Computed values

Cs2TlPb2F7 [C2/m]; r2SCAN meta-GGA; theoretical smallest direct gap: 3.63 eV; theoretical band gap with SOC: 3.08 eV
RbK3Cr2O8 [P-3m1]; HSE06 hybrid DFT; theoretical smallest direct gap: 4.60 eV; theoretical band gap with SOC: 4.52 eV